DFT results

With r2SCAN+rVV10, we obtain for CH2 on the hydroxylated (001) facet of anatase-phase TiO2 carrying 4.7 terminal OH groups per nm² (associative (non-dissociative) adsorption at 0.78 nm⁻²) (remark: the real surface's reconstruction is left out; at best metastable, as a reacted form is lower in r2SCAN+rVV10) a shortest bond from adsorbate C to surface Ti of 2.07 Å, a shortest bond from adsorbate C to surface O of 1.42 Å and a largest change in C-H bond length on adsorption of 0.011 Å.
With rev-vdW-DF2, we obtain for AlMe3 adsorbed on TiN(111), with a full layer of O in the places of the next N (associative (non-dissociative) adsorption at 1.08 nm⁻²) (remark: an idealized termination; at best metastable, as a reacted form is lower in r2SCAN+rVV10; a bond of the surface opens) a shortest bond from adsorbate C to surface Ti of 2.15 Å.
With r2SCAN+rVV10, we obtain for CF2 on bare C54-phase TiSi2(001) (associative (non-dissociative) adsorption at 0.64 nm⁻²) (remark: a lower site may have been missed; the thin slab distorts; the surface is metastable, as it has a lower form; at best metastable, as a reacted form is lower in r2SCAN+rVV10) a shortest bond from adsorbate C to surface Ti of 2.72 Å, a shortest bond from adsorbate F to surface Ti of 2.37 Å, a shortest bond from adsorbate C to surface Si of 1.92 Å and a largest change in C-F bond length on adsorption of 0.159 Å.
Calculations on Si/Ti-terminated Ti5Si3(0001) with adsorbed cyclo-CH2CH2CH2CHCH with rev-vdW-DF2 (remark: the program warned about an electronic state) yield a shortest bond from adsorbate C to surface Ti of 2.11 Å, a shortest bond from adsorbate H to surface Ti of 2.01 Å, a C-H bond length within the adsorbate of 1.14 Å and a longest C-C bond length within the adsorbate of 1.56 Å.
Calculations on CCHCHCHC on the γ-TiAl(110) surface terminated by Al with rev-vdW-DF2 yield a shortest bond from adsorbate C to surface Ti of 2.06 Å, a shortest bond from adsorbate C to surface Al of 2.08 Å, a longest C-C bond length within the adsorbate of 1.44 Å and a longest C-H bond length within the adsorbate of 1.10 Å.
With rev-vdW-DF2, we obtain for cyclic CH2CH2CH2CHCHCH adsorbed on the Si-terminated TiSi(210) surface (lattice parameters b < c < a) a shortest bond from adsorbate C to surface Ti of 2.45 Å, a shortest bond from adsorbate C to surface Si of 2.03 Å and a longest C-C bond length within the adsorbate of 1.53 Å.
Calculations on adsorbed pyridine on the bare Ti(0001) surface (associative (non-dissociative) adsorption at 0.84 nm⁻²) with r2SCAN+rVV10 (remark: the slab's magnetism is unchecked; the slab's magnetism is probably much exaggerated) yield a shortest bond from adsorbate C to surface Ti of 2.26 Å, a shortest bond from adsorbate N to surface Ti of 2.09 Å, a largest change in C-C bond length on adsorption of 0.138 Å, a largest change in C-N bond length on adsorption of 0.134 Å and a largest change in C-H bond length on adsorption of 0.016 Å.